* Sn at the (11-24)[1-100] symmetric tilt grain boundary in hcp Ru, substituting for Ru 2.6 Å from the boundary plane, one solute atom per 0.65 nm²: DFT-r2SCAN (remark: this method missed its lab check) E_seg relative to a substitutional site in bulk Ru (negative if bound) 0.16 eV